{"formula": "InBN2", "sg": "P-4m2, #115", "case": "+1.5% uniaxial strain along [001]", "xc": "DD-RSH-CAM", "calculated energy gap [eV]": 1.8}
{"formula": "InLa2N", "sg": "P63/mmc, #194", "xc": "HSE03", "calculated energy gap [eV]": 0.0}